Calculated properties

compound, case, method, remark, result
Ga-site vacancy close to the SiO2/GaN(1-100) interface, "in GaN, 6.2 Å from interface 2, bonded to 4 N atoms", HSE06, one site in one model; a metastable level; a broken-symmetry spin state; this method missed its lab check, "vertical transition level relative to the valence band maximum of GaN, q = +1 → 0 1.08 eV; relaxation energy after the vertical transition from charge +1 to 0 0.36 eV; vertical transition level relative to the valence band maximum of GaN, q = 0 → +1 0.36 eV; relaxation energy after the vertical transition from charge 0 to +1 0.35 eV; mass-weighted atomic displacement on charge capture or emission, ΔQ (+1/0) 1.8 amu^½ Å"
short-circuited ZrN(111)/wz-Al0.75Y0.25N(0001)/ZrN(111) heterostructure with each electrode terminated by its N plane, "8 cation planes, ordered alloy with zigzag chains of the minority cation, rock-salt ZrN strained to the film, single domain, planes counted from the interface the polarization points away from", r²SCAN+rVV10, not checked against measurements; an electrode reconstructed; an interface reacted, DOS at the Fermi level in cation layer 7 0.00085 per eV per cation; DOS at the Fermi level in cation layer 8 0.0055 per eV per cation